- MgMo$_3$S$_4$ in No. 2: r2SCAN+rVV10 density 5.22 g/cm³, E$_{hull}$ (compound itself excluded from the hull) -9 meV/atom, cohesion energy 5.01 eV per atom
- Ca$_3$Zn$_2$Ge$_3$ in No. 63: r2SCAN density 4.53 g/cm³, E$_{hull}$ (compound itself excluded from the hull) 49 meV/atom, cohesion energy 3.21 eV per atom, DOS at the Fermi level 0.08 per eV per atom
- Zr3NbC4 in R-3m: r2SCAN density 6.85 g/cm³, E$_{hull}$ (compound itself excluded from the hull) 7 meV/atom, cohesion energy 7.67 eV per atom, DOS at the Fermi level 0.25 per eV per atom
- Hf$_2$Te in No. 194: r2SCAN density 11.41 g/cm³, E$_{hull}$ (compound itself excluded from the hull) 85 meV/atom, cohesion energy 5.49 eV per atom, DOS at the Fermi level 0.35 per eV per atom
- Sb$_4$Te$_3$Se$_3$ in No. 8: r2SCAN+rVV10 density 6.11 g/cm³, E$_{hull}$ (compound itself excluded from the hull) 3 meV/atom, cohesion energy 2.89 eV per atom
- Y6As5S in C2/m: r2SCAN density 5.39 g/cm³, E$_{hull}$ (compound itself excluded from the hull) -4 meV/atom, cohesion energy 5.43 eV per atom, DOS at the Fermi level 0.16 per eV per atom
- Cr$_2$TiSe$_4$ in No. 12: r2SCAN density 5.46 g/cm³, E$_{hull}$ (compound itself excluded from the hull) -3 meV/atom, cohesion energy 4.12 eV per atom, DOS at the Fermi level 0.11 per eV per atom
- RbAs in No. 19: r2SCAN density 3.81 g/cm³, E$_{hull}$ (compound itself excluded from the hull) -18 meV/atom, cohesion energy 2.38 eV per atom
- Sr$_2$Ir$_2$Zn in No. 71: r2SCAN density 9.12 g/cm³, E$_{hull}$ (compound itself excluded from the hull) 14 meV/atom, cohesion energy 4.22 eV per atom, DOS at the Fermi level 0.45 per eV per atom
- ZnBeTe$_2$ in No. 115: r2SCAN+rVV10 density 5.43 g/cm³, E$_{hull}$ (compound itself excluded from the hull) 18 meV/atom, cohesion energy 3.12 eV per atom
- Ba$_3$Ge$_2$N$_2$ in No. 11: r2SCAN density 5.33 g/cm³, E$_{hull}$ (compound itself excluded from the hull) -28 meV/atom, cohesion energy 4.10 eV per atom, DOS at the Fermi level 0.20 per eV per atom
- La$_3$HfSb$_5$ in No. 193: r2SCAN density 7.72 g/cm³, E$_{hull}$ (compound itself excluded from the hull) -18 meV/atom, cohesion energy 4.63 eV per atom, DOS at the Fermi level 0.30 per eV per atom